When RbAgBrF (space group P-6m2) is calculated with HSE06, the theoretical electronic band gap is 2.80 eV.
We ran HSE06 on Cs3RbZn2Cl8 (space group P-3m1) and found that its theoretical electronic band gap is 6.07 eV.